GGA-PBEsol run on ZrAlC2 in P4/mmm finished: bulk modulus = 198 GPa